Simulation summary

1. defect chalcopyrite Ga2ZnS4: an optimally tuned hybrid (PBE-based) tuned fraction of short-range exact exchange 29.2 %, quadratic spread of the Wannier function used to tune the functional 2.03 Å²
2. delafossite AgAlO2 in R-3m: an optimally tuned hybrid (PBE-based) tuned fraction of short-range exact exchange 31.4 %, quadratic spread of the Wannier function used to tune the functional 1.01 Å²
3. TlCaPO4·6H2O in Pmn2_1: an optimally tuned hybrid (PBE-based) tuned fraction of short-range exact exchange 33.4 %, quadratic spread of the Wannier function used to tune the functional 2.91 Å²
4. MgCu2SiTe4 in I-42m: an optimally tuned hybrid (PBE-based) tuned fraction of short-range exact exchange 34.3 %, quadratic spread of the Wannier function used to tune the functional 3.05 Å²